DFT results

Calculations on Ir on Hf's site in monoclinic HfO2 (space group P21/c) (net spin 0 μB at charge -5 and 1 μB at charge -6, in a metastable form at charge -5) with DFT-HSE06 (remark: the same atoms are lower as another defect; an unsure charge correction; the host also self-traps holes; such values missed their lab check) yield an emission width at 0 K (hole capture at charge -6) of 0.45 eV. With DFT-r2SCAN, we obtain for a S substitutional on N (S(N)) in beta-Si3N4 (space group #176) (N site in a shell of 3 Si, mean radius 1.74 Å, charge states -2 and -3 with net moments of 1 μB and 0 μB respectively, the -2 state being metastable) (remark: it has rearranged away from the named sites; one charge is never the lowest (negative U); a lower electronic state was found; such values missed their lab check) an emission width at 0 K (hole capture at charge -3) of 0.46 eV.